First-principles data

Crystal; Space group; Case; Theory; Change of the cell's net moment with one Zn atom added [μB]
MnNi7; #225; interstitial Zn atom (Zn_i); r²SCAN; 0.73
SrNb4O6; #123; interstitial Zn atom (Zn_i); r²SCAN; 0.00